Simulation summary

## potassium gold bromide (KAuBr₂) [R3̄m, No. 166]
HSE06 hybrid DFT results
volume: 46 Å³/atom